## AgCN (silver cyanide) (R3m)
an optimally tuned hybrid with spin-orbit coupling results
computed band gap: 5.46 eV